Task: estimate the DFT-HSE06 result for Lu2Ni2O7 (Fd-3m) (remark: doubtful: two programs disagree under PBEsol).
Answer: bulk modulus 223 GPa

Q: What does CHGNet 0.3.0 (machine-learned potential) give for CoCu3Ni4O8 (R-3m)?
A: The bulk modulus is 158 GPa.

Task: estimate the DFT-PBEsol result for SrAu2 (P6/mmm).
Answer: bulk modulus 60 GPa

Q: What does PET-OMat-S (machine-learned potential) give for Co3Ni3Pd2 (Pmmm)?
A: The bulk modulus is 174 GPa.

Q: What does PET-OMat-S (machine-learned potential) give for BiLa2Te2Y (Imm2)?
A: The bulk modulus is 54 GPa.

Task: estimate the DFT-PBEsol result for Ba4SSe3 (R-3m).
Answer: bulk modulus 42 GPa

Task: estimate the SevenNet-0 (machine-learned potential) result for NbPt6Zn (P4/mmm).
Answer: bulk modulus 220 GPa

Q: What does PET-MAD-S 1.6 (machine-learned potential) give for Cd2Hg6S5Te3 (P3m1)?
A: The bulk modulus is 46 GPa.

Task: estimate the DFT-PBEsol result for Cu5Ru (Cmmm) (at 5 GPa).
Answer: bulk modulus 215 GPa

Task: estimate the DFT-r2SCAN result for Al4N5Sc (Imm2).
Answer: bulk modulus 195 GPa

Task: estimate the PET-OMAD-S (machine-learned potential) result for In8AsP3Sb4 (C2).
Answer: bulk modulus 50 GPa

Task: estimate the DFT-PBEsol result for Ni9P2Zn (P4/mmm).
Answer: bulk modulus 224 GPa